First-principles data

formula & system & method & remark & log₁₀(r(oxidised Cu)/r(SiOCH)), T = 250 °C & log₁₀(r(oxidised Cu)/r(SiOCH)), T = 350 °C \\
\hline
Cu$_{2}$O(100) model of Cu native oxide (5.6 bridging OH nm⁻²) compared with the methylated amorphous SiO$_{2}$ model of SiOCH (2.8 Si-CH$_{3}$ nm⁻², 1.4 OH nm⁻²) & initial uptake of bis(ethylcyclopentadienyl)ruthenium after the inhibitor bis(dimethylamino)dimethylsilane (100 Pa; a layer with a one-molecule gap in each cell wherever it stays, which leaves SiOCH with none), precursor supplied at 10 Pa & transition-state theory on HSE06-D3(BJ)//r²SCAN+rVV10 (no better than guessing on published processes) & r2SCAN+rVV10 missed its lab check on sticking probabilities; first steps on ideal surfaces, not a film's selectivity; one patch of a glass that a learned potential made; the slab may have a lower form; this approach missed its lab check on selectivity; uptake on SiOCH may be too high; uptake on oxidised Cu is rough & 10.2 & 8.0 \\